Simulation summary

| Crystal | Space group | System | Theory | Result |
|---|---|---|---|---|
| C1 P1 Rb1 Ti2 | No. 99 | - | PET-MAD-S 1.6 (machine-learned potential) | bulk elastic modulus 48 GPa |
| Al1 N4 Sc2 Y1 | No. 25 | - | PET-OMat-S (machine-learned potential) | atomic volume 11.8 A^3/atom |
| MgCdZn2Si2O8 | C2 | -1.5% biaxial strain in the (010) plane, other dimensions held | r²SCAN | calculated bandgap energy 3.32 eV |
| Ba1 F1 H1 | No. 216 | - | GW (G0W0 from PBE) | calculated bandgap energy 6.32 eV |